First-principles data

r2SCAN gives the Zn_{Cu} defect (next to 7 Al and 7 Cu) in Cu₄Al₃ (R3̄) (Zn doping level: 6.25%) a density of electronic states g(E) within roughly 0.4 eV on either side of the Fermi level of 0.208 states/eV per atom.

r2SCAN gives the Sb_{Fe} defect in FeIn₂O₄ (I4₁/amd) (1 out of 4) a density of electronic states g(E) within roughly 0.4 eV on either side of the Fermi level of 0.212 states/eV per atom, a DOS spin polarization near EF of -70.01 %, a net μ_spin per cell of 11.81 μ_B and a maximum spin magnetic moment on a single atom of 3.600 μ_B.

rev-vdW-DF2 gives ZrPd₂Sb (P6₃/mmc) a density of electronic states g(E) within roughly 0.4 eV on either side of the Fermi level of 0.559 states/eV per atom.

PBEsol predicts that the As_{Ta}⁰ defect in Ba₂TaAs₃ (Cmcm) (simulation box of 24 atoms) has a density of electronic states g(E) within roughly 0.4 eV on either side of the Fermi level of 0.281 states/eV per atom.

LDA gives Ag substituting for Cu in TiNi4Cu (F-43m) (1 in 4) a density of electronic states g(E) within roughly 0.4 eV on either side of the Fermi level of 0.766 states/eV per atom.

rMS-RPBEl predicts that the V_{Ni}⁰ defect (site 4 of 4) in MnFePt₂Ni₄ (Pmm2) (simulation box of 32 atoms) has a density of electronic states g(E) within roughly 0.4 eV on either side of the Fermi level of 0.617 states/eV per atom, a DOS spin polarization near EF of -25.27 %, a net μ_spin per cell of 40.95 μ_B and a maximum spin magnetic moment on a single atom of 3.757 μ_B.

r2SCAN predicts that Hf3In (P63/mmc) has a density of electronic states g(E) within roughly 0.4 eV on either side of the Fermi level of 0.785 states/eV per atom, a Hill-averaged shear modulus GH of 55.31 GPa, a Hill-averaged Young's modulus of 142.7 GPa, an elastic modulus C11 of 178.8 GPa, an elastic modulus C12 of 86.70 GPa and an elastic modulus C13 of 66.96 GPa.

r2SCAN predicts that Pd substituting for Co in FeCo2Pt (P4/mmm) (1 in 16) has a density of electronic states g(E) within roughly 0.4 eV on either side of the Fermi level of 0.675 states/eV per atom, a DOS spin polarization near EF of -64.51 %, a net μ_spin per cell of 56.4 μ_B and a maximum spin magnetic moment on a single atom of 3.235 μ_B.

r2SCAN gives the Rhᵢ⁰ defect in Zr₂TiRh₃ (Immm) (simulation box of 36 atoms) a density of electronic states g(E) within roughly 0.4 eV on either side of the Fermi level of 0.556 states/eV per atom.

LDA predicts that the Asᵢ⁰ defect in ordered ScP₀.₂₅As₀.₂₅Sb₀.₅ (P2/m) (simulation box of 32 atoms) has a density of electronic states g(E) within roughly 0.4 eV on either side of the Fermi level of 0.332 states/eV per atom.

HSEsol predicts that Ru₆IrAg (P4/mmm) has a density of electronic states g(E) within roughly 0.4 eV on either side of the Fermi level of 0.890 states/eV per atom.

LDA predicts that the Cu_{Ni} defect in YNiSi (I4₁md) (1 out of 10) has a density of electronic states g(E) within roughly 0.4 eV on either side of the Fermi level of 0.711 states/eV per atom.

LDA+SOC predicts that 1T-hafnium ditelluride (P3̄m1) has a density of electronic states g(E) within roughly 0.4 eV on either side of the Fermi level of 0.318 states/eV per atom.

r2SCAN predicts that the Zn_{Ni} defect in MgScNi₄ (F4̄3m) (1 out of 16) has a density of electronic states g(E) within roughly 0.4 eV on either side of the Fermi level of 0.731 states/eV per atom.

PBEsol gives the Fe_{Co} defect (site 1 of 5) in Mn₃Co₅Ni₂ (P4mm) (Fe doping level: 20%) (remark: not the ground state; doubtful) a density of electronic states g(E) within roughly 0.4 eV on either side of the Fermi level of 1.348 states/eV per atom, a DOS spin polarization near EF of -1.66 %, a net μ_spin per cell of 8.097 μ_B and a maximum spin magnetic moment on a single atom of 2.404 μ_B.

rev-vdW-DF2 gives Te substituting for P in Y2Rh5P2 (P4/mmm) (1 in 8) a density of electronic states g(E) within roughly 0.4 eV on either side of the Fermi level of 0.478 states/eV per atom.